Computed values

When Ag4Sb2Sr [R-3m] (r2SCAN structure) is calculated with hybrid DFT (HSE06), the ⟨v_F⟩ is 6.41 ×10⁵ m/s.